Simulation summary

TiRuOsAl (F4̄3m) by DFT-r2SCAN => E_f -0.7 eV per atom
Fe₁₂Al₄C₃ (Im3̄m) by DFT-r2SCAN (remark: the magnetic order is undecided) => net magnetization 0.1 μB/atom
ScCoRhIn (F4̄3m) by DFT-r2SCAN => mean atomic volume 16 Å³/atom
tellurium chloropentafluoride (P1) by DFT-r2SCAN => electronic part of the relative permittivity at the r²SCAN level 2.18
Cs₃W₂Si₂N₈(010) surface (Pmm2) by DFT-r2SCAN => surface energy per unit area 1.0 J/m^2
MgZr (P4/nmm) by DFT-r2SCAN => net magnetization 0.0 μB/atom
lanthanum dimolybdate (P1) by DFT-HSE06 => net magnetization 0.0 μB/atom
Co₃Al₂Si (P3̄m1) by DFT-r2SCAN => bulk modulus B_0 208 GPa
hexagonal Pd2Ge (P-62m), (11-21) surface, slab: large by BEEF-vdW, on RPBE's structures => ΔE_ads of H* (DFT, BEEF-vdW) -0.22 eV, ΔE_ads of S* (DFT, BEEF-vdW) -0.94 eV, BEEF-vdW adsorption energy of H relative to that of S 0.72 eV
Bi2BeS4 (P21/c) by DFT-r2SCAN => mean atomic volume 24 Å³/atom
Hf₃Zr₃O₁₀Se₂(311̄) surface (Pc) by r2SCAN+rVV10 => surface energy per unit area 1.3 J/m^2
LuScSeS (P6₃mc), spin-unpolarized by DFT-r2SCAN => density 6.90 g/cm3, atomization energy per atom 5.44 eV per atom, density of states at the Fermi energy 0.30 per eV per atom